When chalcopyrite CdSiAs2 (I-42d) (temperature: 300, mass of: Si, mass: 112.4) is calculated with Boltzmann equation in r2SCAN+rVV10, with Si's mass set to 112.4, the share of the lattice thermal conductivity that is tunnelling between modes at 300 K by the Boltzmann equation in r2SCAN, with one element's mass changed is 1.31 %, the share of the heat-carrying phonons' scattering that is by four-phonon collisions at 300 K by the Boltzmann equation in r2SCAN, with one element's mass changed is 12.6 %, the free path beyond which half of the heat is carried at 300 K by the Boltzmann equation in r2SCAN, with one element's mass changed is 221.0 nm, the lattice thermal conductivity along a at 300 K by the Boltzmann equation in r2SCAN, with one element's mass changed is 8.25 W/(m K), the lattice thermal conductivity along b at 300 K by the Boltzmann equation in r2SCAN, with one element's mass changed is 8.25 W/(m K) and the lattice thermal conductivity along c at 300 K by the Boltzmann equation in r2SCAN, with one element's mass changed is 7.71 W/(m K).